{"compound": "Mo2O6Sc", "space_group": "P21, #4", "method": "r²SCAN+U", "magnetization M [μB per atom]": 0.0}
{"compound": "Cl6K2Rh", "space_group": "Fm-3m, #225", "method": "r²SCAN+rVV10", "magnetization M [μB per atom]": 0.1}
{"compound": "As2CrZr", "space_group": "P-3m1, #164", "method": "r²SCAN", "magnetization M [μB per atom]": 0.0}
{"compound": "N3O9Yb", "space_group": "P21/c, #14", "method": "r²SCAN+rVV10", "magnetization M [μB per atom]": 0.0}
{"compound": "InSc3Zr3", "space_group": "P63/m, #176", "method": "r²SCAN", "magnetization M [μB per atom]": 0.0}
{"compound": "Ca2Mn2O2SSe", "space_group": "Cm, #8", "method": "r²SCAN", "magnetization M [μB per atom]": 0.0}
{"compound": "AlGa2NiPt2Ti3", "space_group": "Amm2, #38", "method": "r²SCAN", "magnetization M [μB per atom]": 0.0}
{"compound": "CrF3", "space_group": "R-3", "method": "r²SCAN+U+rVV10", "magnetization M [μB per atom]": 0.8}
{"compound": "iron trifluoride (FeF3)", "space_group": "P6/mmm, #191", "method": "r²SCAN+U", "magnetization M [μB per atom]": 0.0}
{"compound": "BiGa2Y6", "space_group": "Immm, #71", "method": "r²SCAN", "magnetization M [μB per atom]": 0.0}
{"compound": "Mg2PuSb2", "space_group": "P-3m1, #164", "method": "r²SCAN+rVV10", "magnetization M [μB per atom]": 1.2}
{"compound": "Cl2Cu3F6Ge", "space_group": "C2/m, #12", "method": "r²SCAN+U", "magnetization M [μB per atom]": 0.1}
{"compound": "AcMnCuH6", "space_group": "P-6m2", "method": "r²SCAN", "magnetization M [μB per atom]": 0.0}
{"compound": "Al2La3MgO9", "space_group": "P-3m1, #164", "method": "r²SCAN", "magnetization M [μB per atom]": 0.1}
{"compound": "CrO6Y3", "space_group": "R-3, #148", "method": "r²SCAN+U", "magnetization M [μB per atom]": 0.3}
{"compound": "NbTi3Zn2", "space_group": "P4/mmm, #123", "method": "r²SCAN", "magnetization M [μB per atom]": 0.0}
{"compound": "Fr4O5Pu", "space_group": "I4, #79", "method": "r²SCAN+U", "magnetization M [μB per atom]": 0.0}
{"compound": "Cd2Fe2O7", "space_group": "Fd-3m, #227", "method": "r²SCAN+U", "magnetization M [μB per atom]": 0.5}
{"compound": "Ce2N2Ni", "space_group": "I4/mmm, #139", "method": "r²SCAN", "magnetization M [μB per atom]": 0.0}
{"compound": "AuGdOSe", "space_group": "Cmme, #67", "method": "r²SCAN", "magnetization M [μB per atom]": 0.0}
{"compound": "Co9FeTa2", "space_group": "P4/mmm, #123", "method": "r²SCAN", "magnetization M [μB per atom]": 1.0}
{"compound": "Cl8Mn3Ni", "space_group": "C222, #21", "method": "r²SCAN+U", "magnetization M [μB per atom]": 0.0}
{"compound": "BaCdCu2F8", "space_group": "I422, #97", "method": "r²SCAN", "magnetization M [μB per atom]": 0.0}
{"compound": "O6PaRa2Sr", "space_group": "C2/m, #12", "method": "r²SCAN", "magnetization M [μB per atom]": 0.1}
{"compound": "NiRu4V3", "space_group": "I4/mmm, #139", "method": "r²SCAN", "magnetization M [μB per atom]": 0.1}
{"compound": "BaMnP2Se8", "space_group": "P-3, #147", "method": "r²SCAN+rVV10", "magnetization M [μB per atom]": 0.2}
{"compound": "V3P2", "space_group": "Pnma", "method": "r²SCAN", "magnetization M [μB per atom]": 0.0}
{"compound": "CeCs2ScSe4", "space_group": "P-3m1, #164", "method": "r²SCAN+rVV10", "magnetization M [μB per atom]": 0.1}
{"compound": "VWCrMn", "space_group": "F-43m", "method": "r²SCAN", "magnetization M [μB per atom]": 0.1}
{"compound": "Cl12Cr3Cs4K", "space_group": "I4/mmm, #139", "method": "r²SCAN+U+rVV10", "magnetization M [μB per atom]": 0.6}
{"compound": "LaMn2Si2Y", "space_group": "P4mm, #99", "method": "r²SCAN", "magnetization M [μB per atom]": 0.0}
{"compound": "Ag3Y5", "space_group": "P4/mmm, #123", "method": "r²SCAN", "magnetization M [μB per atom]": 0.0}